DFT results

Formula, Space group, Method, Magnetization M [μ_B/atom]
CuTe2I, P21/c, r2SCAN+rVV10, 0.00